Ba-Cu-Au compound Ba₄CuAu₂ (space group #12)
functional: PBEsol+D3(BJ)
remark: doubtful: it includes the strain energy of another functional's geometry
formation energy referenced to the C2/m phases of Ba₄Au₃ and Ba₄Cu₃: -23.22 meV atom⁻¹